Calculated properties

At the r2SCAN level, hexagonal Ti₂Ta₂V₆GaAl₃C₆ [P-6m2] shows a shear modulus of 137 GPa and a Young's modulus of 334 GPa.

According to r2SCAN, monoclinic Ge₂Si₂O₇ [C2/c] has a shear modulus of 25 GPa and a Young's modulus of 56 GPa.